Simulation summary

ZrThN₂S (space group P3m1, no. 156) / r2SCAN / formation energy from the elements -2.03 eV per atom
magnesium boron nitride (space group P6₃/mmc, no. 194) / HSE06 / formation energy from the elements -0.90 eV per atom